KCl(110)/Lu2SiO5(10-1) interface / r²SCAN+rVV10 with HSE06 band edges / VBO (film − the substrate): -0.417 eV / CBO (film − the substrate): -0.339 eV
β-Al0.25Ga1.75O3/β-Al1.5Ga0.5O3 on a (001) β-AlGaO3 substrate / a dielectric-dependent hybrid+SOC / CBO (second layer − the first layer): 1.19 eV / calculated bandgap of the first layer: 5.45 eV / calculated bandgap of the second layer: 6.91 eV
PbF2(111) grown on Rb2PtCl6(111) / r²SCAN+rVV10 / work of separation: 0.342 J m⁻² / shortest nearest-neighbour distance across the interface: 2.66 angstrom / interface dipole: 0.427 eV
Fm-3m Cu(110) on P4/mmm MnPd(110), fit 2 / r²SCAN+rVV10 / work of separation: 3.07 J m⁻² / shortest nearest-neighbour distance across the interface: 2.39 angstrom / ΔΦ (film relative to the substrate): 0.358 eV
BaO(100) grown on CaF2(110), fit 2 / r²SCAN+rVV10 / work of separation: 0.550 J m⁻² / shortest nearest-neighbour distance across the interface: 2.39 angstrom / interface dipole: -0.385 eV
ZnTe(100) grown on Si(100) / r²SCAN+rVV10 / shortest nearest-neighbour distance across the interface: 2.32 angstrom / interface dipole: -0.671 eV
Mg on Ge(110) / r²SCAN with HSE06 band edges / Ec − EF at the interface: 0.576 eV / EF − Ev at the interface: 0.0767 eV
Cu3Al(001) grown on MgSiN2(120) / r²SCAN+rVV10 (remark: this method failed a lab check: work of separation) / work of separation: 2.41 J m⁻²